a-InGaZnO4, O atom (bonded to 2 In and 1 Zn; to 2 In and 2 Zn without the defect; 1.79 Å from the defect) at an O vacancy (charge 0; the missing O was bonded to 3 In and 1 Ga; nearest metals In at 1.9 Å, In at 2.0 Å, In at 2.5 Å, Ga at 2.5 Å and Ga at 2.9 Å) by r2SCAN (remark: not checked against measurements; a learned potential made the glass; with the core hole its sign may differ) => initial-state ΔBE(O 1s) vs. the O mean in the defect-free film -0.46 eV, initial-state O 1s core-level shift (CLS) from the same atom's binding energy in the pristine structure 0.06 eV